Computed values

We ran PET-OMat-S (machine-learned potential) on NiSn3Pb (C222_1, No. 20) (remark: doubtful: the cell and its end members may not have kept one structure) and found that its energy of mixing from NiSn4 and NiPb4 in the I4/mmm structure is 4.771 meV/atom.